Simulation summary

formula, space group, case, method, remark, average electron effective mass [m_e]
PbSi5C6, No. 156, -, GFN1-xTB (tight binding), -, 0.71
Ba2Sb2O5, No. 14, "+2% biaxial strain in the (001) plane, other dimensions held", GGA-PBE, -, 0.56
Pb2MgSe2Te, No. 164, +2.4% uniaxial strain along [0001], GGA-PBEsol, doubtful: the gap is so narrow that the bands may be inverted, 0.21
HfO2, No. 137, -, GGA-PBEsol, -, 0.85
Cd3Zn3S5Se, No. 156, -, DFT-LDA, -, 0.12
Al3P2As, No. 44, -, r²SCAN, doubtful, 0.32
HfGeSi4N8, R3m, "-3% biaxial strain in the (10-10) plane, other dimensions held", GFN1-xTB (tight binding), doubtful, 3.03
ordered Mg0.125Zn0.875Se, No. 6, -, GGA-PBE, -, 0.11